At the HSE06 level, platinum cobalt silicide (PtCoSi) (P4/nmm, tetragonal) shows a volume of 12.4 Å³ per atom.

At the rev-vdW-DF2 level, the Y-Rh-In compound YRhIn2 (Cmcm, orthorhombic) shows a volume of 21.8 Å³ per atom.